First-principles data

[DFT-PBEsol] (10-10)-oriented ZrN surface (P63/mmc), d_slab = 5.5 Å: surface energy per unit area = 1.66 J m⁻²
[MEAM (force field)] (100)-oriented NiCoFe2 surface (Imm2), d_slab = 6.2 Å: surface energy per unit area = 2.21 J m⁻²
[PET-OMAD-S+D3(BJ) (machine-learned potential)] (111)-oriented Cu2O surface (Pn-3m), d_slab = 9.8 Å: surface energy per unit area = 1.28 J m⁻²
[DFT-PBE] (11-20)-oriented ordered InP0.5As0.5 surface (R3m), d_slab = 6.4 Å: surface energy per unit area = 0.54 J m⁻²
[PET-OMat-S (machine-learned potential)] (110)-oriented chalcopyrite ZnGeAs2 surface, d_slab = 10.2 Å: surface energy per unit area = 0.56 J m⁻²
[DFT-PBEsol] (11-20)-oriented Zn2SrAsSb surface (P3m1), d_slab = 4.3 Å: surface energy per unit area = 0.51 J m⁻²
[DFT-r2SCAN] (010)-oriented WHfO4 surface (Cmmm), d_slab = 14.0 Å (remark: doubtful: it includes the strain energy of another functional's geometry): surface energy per unit area = 0.91 J m⁻²
[DFT-PBE] (11-20)-oriented delta1-MoN surface, d_slab = 8.5 Å: surface energy per unit area = 1.83 J m⁻²
[DFT (LDA)] (001)-oriented Ti2FeS4 surface (C2/m), d_slab = 10.0 Å (remark: doubtful): surface energy per unit area = 1.90 J m⁻²
[DFT-PBE] (010)-oriented TiZrHfN3 surface (Imm2), d_slab = 4.4 Å (remark: doubtful: it includes the strain energy of another functional's geometry): surface energy per unit area = 1.41 J m⁻²
[DFT-PBE] HfZrO4 (Pmmn), (100) surface, 3.6 Å film: surface energy per unit area = 0.81 J m⁻²
[DFT-PBE] (110)-oriented Co2MoTa surface (Pmmm), d_slab = 6.5 Å (remark: doubtful: it includes the strain energy of another functional's geometry): surface energy per unit area = 2.70 J m⁻²
[MACE-MPA-0 (machine-learned potential)] (0001)-oriented Fe6LiGe4 surface (R-3m), d_slab = 19.1 Å: surface energy per unit area = 1.42 J m⁻²
[DFT-PBEsol] (11-20)-oriented MoZrN2 surface (P-6m2), d_slab = 4.5 Å: surface energy per unit area = 1.89 J m⁻²
[LAK] (11-20)-oriented CaGe2 surface (P-3m1), d_slab = 18.3 Å (remark: doubtful: it includes the strain energy of another functional's geometry): surface energy per unit area = 0.66 J m⁻²
[DFT-PBEsol] (100)-oriented N-melilite La2Si3N4O3 surface, d_slab = 7.8 Å: surface energy per unit area = 2.23 J m⁻²
[DFT-r2SCAN] Y2Sc3AlN6 (C2/m), (010) surface, 4.9 Å film: surface energy per unit area = 2.78 J m⁻²
[SevenNet-0 (machine-learned potential)] (010)-oriented In2Sc2YN5 surface (Immm), d_slab = 4.7 Å: surface energy per unit area = 0.88 J m⁻²
[DFT-PBE] (110)-oriented PbTe surface (Fm-3m), d_slab = 4.5 Å (remark: doubtful: it includes the strain energy of another functional's geometry): surface energy per unit area = 0.16 J m⁻²
[PET-MAD-S 1.6 (machine-learned potential)] (110)-oriented SnInAu surface (I4mm), d_slab = 11.6 Å: surface energy per unit area = 0.33 J m⁻²
[DFT-PBE] (111)-oriented bcc Mo surface, d_slab = 8.1 Å (remark: doubtful: it includes the strain energy of another functional's geometry): surface energy per unit area = 3.09 J m⁻² [experiment: Mo (bcc, Im-3m): mean surface energy = 2.2 J/m²]
[DFT (LDA)] (001)-oriented NbYO4 surface (P2/c), d_slab = 10.6 Å (remark: doubtful: it includes the strain energy of another functional's geometry): surface energy per unit area = 1.45 J m⁻²
[DFT-PBE] (001)-oriented Pb2MoZrHf2 surface (Immm), d_slab = 7.6 Å (remark: doubtful: it includes the strain energy of another functional's geometry): surface energy per unit area = 0.53 J m⁻²
[DFT-PBEsol] (100)-oriented ordered ZrSi0.5Ge0.5 surface (Pmn21), d_slab = 11.5 Å: surface energy per unit area = 1.89 J m⁻²